harmonic transition-state theory on optB88-vdW//rev-vdW-DF2 gives AlH$_2$(N(CH$_3$)$_2$)* → AlH$_2$* + N(CH$_3$)$_2$* on Al/Ir-terminated IrAl(110) (remark: the same calculation in rev-vdW-DF2 missed its lab check on barriers) a reactive sticking coefficient at 300 °C (log10) of 0.0.